Computed values

| compound | symmetry | method | energy of formation [eV/atom] |
|---|---|---|---|
| ZrMoTe$_4$ | P2/m, #10 | r²SCAN+rVV10 | -0.57 |
| Tm$_2$Cd$_6$Zn | P6/mmm, #191 | DFT (r2SCAN) | -0.23 |